Simulation summary

formula, space group, system, functional, remark, highest Γ-point phonon frequency [cm⁻¹]
WHfCSi, No. 160, -, MACE-MPA-0 (machine-learned potential), without LO-TO splitting, 486
Ga2TeSe, R3m, -1% biaxial strain in the (0001) plane, SevenNet-0+D3(BJ) (machine-learned potential), without LO-TO splitting, 277